At the r2SCAN on rescaled PBEsol geometries level, a free-standing (0001) slab, 1.19 nm thick, of hexagonal Co (cobalt metal) (P63/mmc) (6 atomic layers thick, top surface covered by an ordered oxygen overlayer at 9.6 atoms nm⁻², T = 300 K, current ∥ [1-100]) (remark: not checked against measurements; for the clean film: a lower magnetic state may have been missed) shows a ballistic conductance normalised by that of the bare film for the same transport direction of 0.826.